hexagonal ordered Ta₀.₅Nb₀.₅N (P6̄m2, no. 187) by PBE => near-Fermi-level density of states (DOS, window half-width ≈ 0.4 eV) 0.092 states/eV per atom, ΔE vs. Imm2 order -0.428 meV atom⁻¹
cubic GaBeCo₂ (Fm3̄m, no. 225) by LDA => average Fermi velocity 4.058 10⁵ m/s
3C-germanium carbide by LDA => incompressibility 197 GPa
ZrTa4C5 (R-3m), -1.5% biaxial strain in the (0001) plane by PBEsol => lattice parameter along the a axis 3.120 angstrom, lattice constant c 39.27 angstrom, density 13.17 g/cm^3, nearest-neighbor distance averaged over all atoms 2.215 angstrom, minimum first-shell distance around C 2.198 angstrom, maximum first-shell bond length around carbon 2.291 angstrom
trigonal Cd₂BaSb₂ (P3̄m1, no. 164), constrained to the BaCd₂As₂ lattice by PBEsol => C11 125.0 GPa, C12 75.39 GPa, C13 63.85 GPa, C33 105.2 GPa, C44 -2.54 GPa
orthorhombic ZnB₄Ge (Pmmm, no. 47), at 9 GPa by PBEsol => mean atomic volume 9.0 A^3/atom
hexagonal LiAgSO₄ (P6₃, no. 173) by AM05 (remark: doubtful: it includes the strain energy of another functional's geometry) => E_f -1.31 eV/atom
rock-salt sodium fluoride, (111) biaxial strain, ε∥ = +1.5%, ε⊥ = 0 by PBE => computed Eg^dir 5.961 eV [lab value: unstrained NaF (Fm-3m): band gap 11.5 eV (approximate)]